{"compound": "MnNb3O6", "space_group": "C2/m", "method": "r2SCAN meta-GGA", "heat of formation [eV atom⁻¹]": -2.52}
{"compound": "Zn(InₓAl₁₋ₓ)₂Te₄ (x = 0.75)", "space_group": "I4̄, tetragonal", "system": "random solid solution", "method": "r2SCAN+rVV10", "heat of formation [eV atom⁻¹]": -0.49}
{"compound": "ScTeSe4", "space_group": "C2/m", "method": "r2SCAN+rVV10", "heat of formation [eV atom⁻¹]": -0.72}
{"compound": "B0.875Al0.125N", "space_group": "P63/mmc", "system": "random alloy", "method": "r2SCAN+rVV10", "remark": "The cell didn't keep the structure that is given, since its atoms moved up to 1.1 Å from their sites, so its values are those of a distorted form", "heat of formation [eV atom⁻¹]": -1.30}
{"compound": "tetragonal Ag₂MgGeSe₄", "space_group": "I4̄, tetragonal", "method": "r2SCAN+rVV10", "heat of formation [eV atom⁻¹]": -0.52}
{"compound": "spinel MnRh₂O₄", "method": "r2SCAN+U", "heat of formation [eV atom⁻¹]": -1.33}
{"compound": "MnₓCo₁₋ₓPt₃ (x = 0.75)", "space_group": "Pm3̄m, cubic", "system": "random solid solution", "method": "r2SCAN meta-GGA", "heat of formation [eV atom⁻¹]": -0.41}
{"compound": "LaY3O6", "space_group": "Ia-3", "method": "r2SCAN meta-GGA", "heat of formation [eV atom⁻¹]": -3.80}